DFT (r2SCAN) run on wurtzite AlN (space group P63mc, hexagonal), beryllium-silicon pair (Be_Al–Si_Al), in the q = 0 charge state finished: Bader charge of Al (one atom 4.1 Å from the defect's centre) = 2.40 e, Bader charge of Al (one atom 4.6 Å from the defect's centre) = 2.40 e
r2SCAN on r2SCAN+rVV10 geometries run on hydroxylated (0001) surface of α-Al2O3 with a bridging OH density of 15.3 nm⁻², surface Al atom (bonded to 5 O; 1.4 Å below the adsorbate-free surface's top heavy atom) beside intact adsorbed WOCl4, surface coverage 0.73 nm⁻² (remark: a bond of the surface opens) finished: Bader charge of Al (ground state) = 2.50 e, Bader charge of Al (with the core hole, counting its charge) = 2.96 e
r2SCAN on r2SCAN+rVV10 geometries run on 1 ML H(fcc)/Ru(0001), Al atom (bonded to C and 2 Cl, and to Ru of the surface) of intact adsorbed AlMeCl2, surface coverage 0.99 nm⁻² finished: Bader charge of Al (ground state) = 2.27 e, Bader charge of Al (with the core hole, counting its charge) = 2.03 e, adsorbate's gain of Bader electrons with the core hole (which overstates the charge transfer) = 0.78